RPBE gives the Ru_Ni substitutional defect at the (110) twin boundary of MnP-type NiSi (segregant areal density 1.47 nm^-2) (remark: not checked against measurements) a lowest segregation energy relative to the same kind of site in bulk NiSi (negative if bound) of -0.10 eV.